When Ca4Pt4AlCd (#59) (superlattice with a 2 + 2 repeat) is calculated with PBEsol, the volume is 21.4 Å³/atom.
We ran r2SCAN on Ru4SiGe (Pmc21) (1 + 1 superlattice) and found that its volume is 13.4 Å³/atom.
We ran r2SCAN on Zr3SiC (#63) and found that its volume is 17.3 Å³/atom.
When LiCaCl3 (R3c) is calculated with HSE06, the volume is 23.7 Å³/atom.
We ran r2SCAN on Ti2AgAu (#10) (superlattice with a 4 + 4 repeat) and found that its volume is 17.0 Å³/atom.
When inverse perovskite Ca3SnO is calculated with vdW-DF-cx (remark: doubtful: it includes the strain energy of another functional's geometry), the ΔHf is -1.87 eV/atom.
When ordered Al0.5Ga0.5 (#12) (superlattice with a 4 + 4 repeat) is calculated with r2SCAN+D3(BJ), the DOS within ~0.4 eV of EF is 0.339 states/eV per atom.
We ran PBEsol on Ga4P2SbAs (#6) (superlattice with a 2 + 2 repeat) and found that its ΔHf is -0.25 eV/atom.
We ran HISS on Ta2Pd5Ir5 (#13) (superlattice with a 2 + 2 repeat) and found that its volume is 14.7 Å³/atom.
We ran HSE06 on TaZrInGa (#99) and found that its DOS within ~0.4 eV of EF is 0.367 states/eV per atom, its Voigt–Reuss–Hill shear modulus is 57.94 GPa, its VRH Young's modulus is 151.2 GPa, its elastic modulus C11 is 247.5 GPa, its elastic modulus C12 is 59.54 GPa and its elastic modulus C13 is 85.21 GPa.
When Au2MnRhS4 (P2) (1 + 1 superlattice) is calculated with PBEsol+SOC, the DOS within ~0.4 eV of EF is 0.418 states/eV per atom, the largest local magnetic moment (spin contribution) is 2.011 μ_B and the magnitude of the largest atomic orbital magnetic moment is 0.015 μ_B.
We ran mBEEF on CsSrSb (P4/nmm) and found that its electron band mass is 0.27 m_e.